crystal & symmetry & method & result \\
\hline
Gd2GePo & R-3m & r2SCAN+rVV10 & sizes of spin moments (with spin-orbit coupling, Gd) 7.04 μB \\
La-Au-Al compound La$_2$Au$_6$Al$_3$ & R$\bar{3}$c, No. 167 & r2SCAN & calculated band gap 0.00 eV \\
NaTlPb2Br6 & R3 & r2SCAN+rVV10 & mean electron effective mass 0.99 electron masses \\
silver nickel rhodium oxide (Ag$_2$NiRhO$_4$) & P2/m, No. 10 & r2SCAN+U & formation energy -0.82 eV per atom \\